CH2C(C)C(C)CH adsorbed on Ru(10-11) / RPBE//rev-vdW-DF2 (remark: the same calculation in rev-vdW-DF2 missed its lab check) / formation energy w.r.t. CH$_{4}$(g) + H$_{2}$(g): 7.71 eV
CHCCHCC adsorbed on Mo(110) / rev-vdW-DF2 (remark: this method missed its lab check) / formation energy w.r.t. CH$_{4}$(g) + H$_{2}$(g): 4.07 eV
CNC(CH3)(O)NC adsorbed on Rh(111) / r2SCAN+rVV10//rev-vdW-DF2 (remark: the same calculation in rev-vdW-DF2 missed its lab check; the slab's lower magnetic state isn't used) / formation energy referenced to gas-phase CH$_{4}$, NH$_{3}$, H$_{2}$O and H$_{2}$: 6.92 eV
chlorine substituting for oxygen in amorphous InGaZnO$_{4}$ with a low density of 5.53 g/cm³, at an O site originally bonded to Zn at 2.07 Å, In at 2.09 Å, In at 2.15 Å, Zn at 2.17 Å, Fermi level at the conduction band minimum, against ½Cl2 and ½O2 / HSE06 (relaxed in HSE06) (remark: a learned potential made the glass; not checked against measurements; one site in one model) / formation energy at charge +1: 1.74 eV / formation energy at charge -1: 2.47 eV